Computed values

formula	space group	case	functional	remark	⁶⁹Ga isotropic hyperfine coupling [MHz]	dipolar hyperfine coupling T(⁶⁹Ga) (A∥ = A_iso + 2T) [MHz]
wurtzite GaN	P63mc	Ca on Ga's site next to Zn on Ga's site, charge -1, spin 1/2, about Cs symmetry, nucleus: Ga with 4 N at 1.94 to 1.95 Å, 3.35 Å from the atom with the most spin	PBEsol on HSE06 geometries	the isotropic part lacks core polarization	-10.6	0.45